Computed values

formula	symmetry	case	method	remark	result
ZrPdGe	P63mc	-	r2SCAN	-	c-axis resistivity–mean free path product 43.04 10⁻¹⁶ Ω m²
Pd3Ag	Cmmm	-	PBEsol	-	theoretical band gap 0.0 eV
L11 PtPd	R-3m, #166	-	LDA	-	near-Fermi-level density of states (DOS, window half-width ≈ 0.2 eV) 1.821 states/eV per atom; avg. Fermi velocity v_F 3.630 10⁵ m/s
Sc2H2IBr3	P3m1	-	PET-MAD-S 1.6+D3(BJ) (machine-learned potential)	-	lowest zone-centre optic mode frequency (negative when imaginary) 21.90 1/cm
Sr4SnTe5	I4/mmm, #139	uniaxial [001] strain of +1.5%	DD-RSH-CAM	-	theoretical min. direct gap 1.196 eV
V4Cr3Fe	C2	-	PBEsol	-	polycrystalline longitudinal elastic wave velocity v_l 7.197 km s⁻¹; aggregate shear-wave velocity V_S 3.705 km s⁻¹; θ_D from elastic constants 543.3 K
LiLu2RuO6	P21/c, #14	uniaxial [010] strain of -1.6%	PBEsol	-	maximum atom-resolved spin moment 1.620 μB; strain energy 1.451 meV/atom; longitudinal stress in uniaxial tension (+) or compression (−) -2.693 GPa
Mg3Ir2RhSi3	P-62m, #189	-	HSE12s+SOC	-	theoretical band gap 0.0 eV
Ga2SnI6	R3	-	SCAN+rVV10	-	V/N 40 Å3/atom
Hg2STe	P-4m2, #115	+2% (001) biaxial strain	PBEsol+D3(BJ)	-	theoretical band gap 0.0 eV
MgMoCl6	R-3, #148	-	PBEsol	-	heat of formation -1.2 eV atom⁻¹
NaKCl2	R-3m	-	HSE06	-	theoretical band gap 6.4 eV
Sr2Ag6AlGa3	P-6m2	-	MACE-MPA-0 (machine-learned potential)	-	V/N 22 Å3/atom
LaO2	C2/m, #12	-	BEEF-vdW	-	theoretical band gap 3.3 eV
WFe3Si2	P4/mmm, #123	uniaxial [100] strain of -0.75%	r2SCAN	without LO-TO splitting	ω_max(Γ) 472 1/cm
CaAlNO	Pmc21	-	r2SCAN	-	V/N 13 Å3/atom